DFT results

formula, case, theory, remark, stretched Ru-C bond length in the TS geometry (bond breaking) [Å], "rigid-slab imaginary frequency at the first-order saddle point, given as a positive number [cm⁻¹]", transition-state net Bader charge of the adsorbate [e], "ZPE correction to Ea,fwd [eV]"
"surface reaction Ru(CO)5_ads → Ru(CO)4_ads + CO_ads on RuAl(100), Al termination", -, rev-vdW-DF2, -, 2.49, 97, -2.17, -0.03
reaction Ru(tmm)(CO)3* → Ru(tmm)(CO)2* + CO* on Ru(0001) precovered with 5.0 O per nm², "1.59 nm² cell, tmm: trimethylenemethane", rev-vdW-DF2, -, 2.97, 84, -0.64, -0.01
the reaction RuCl2(CO)2* → RuCl2(CO)* + CO* on Ru/Si-terminated CsCl-type RuSi(110), -, rev-vdW-DF2, further bonds break past the saddle, 2.99, 40, -1.35, -0.02